Ta<sub>3</sub>Zr<sub>3</sub>C (Fd-3m)
functional: GGA-PBEsol
compression modulus: 162 GPa

ordered Hf<sub>0.5</sub>Ti<sub>0.5</sub>N (P6<sub>3</sub>/mmc)
functional: r²SCAN
compression modulus: 277 GPa

WBe<sub>3</sub>N<sub>4</sub> (Pmn2<sub>1</sub>)
functional: r2SCAN+rVV10
compression modulus: 195 GPa

AlLi<sub>4</sub>CsAs<sub>2</sub>S (Ibam)
functional: r2SCAN+rVV10
compression modulus: 34 GPa

Ti<sub>4</sub>Li<sub>2</sub>N<sub>5</sub> (C2/m)
functional: r²SCAN
compression modulus: 158 GPa

Ni<sub>2</sub>NaSbTe<sub>2</sub> (P6<sub>3</sub>/mmc)
functional: r²SCAN
compression modulus: 55 GPa

CuGd<sub>15</sub>Ca<sub>8</sub>O<sub>32</sub> (C2/m)
functional: r²SCAN
compression modulus: 109 GPa

RbSrLaP<sub>2</sub>O<sub>8</sub> (P6<sub>4</sub>)
functional: r²SCAN
compression modulus: 87 GPa